La4GaSb (C2/c, no. 15)
functional: MACE-MPA-0 (machine-learned potential)
bulk elastic modulus: 34 GPa

MnNb5Ge2 (P-4m2, no. 115)
functional: DFT-PBEsol
bulk elastic modulus: 198 GPa

ZnSiSbAs (I212121, no. 24)
functional: DFT-HSE06
bulk elastic modulus: 64 GPa

WRuCu2Al6 (Amm2, no. 38)
functional: PET-OMAD-S (machine-learned potential)
bulk elastic modulus: 138 GPa